Simulation summary

GaCa2Sr2LiAs4 in Cm, No. 8
functional: PBE
average distance from Ca to the nearest atom: 2.908 Å
average distance from Sr to the nearest atom: 3.007 Å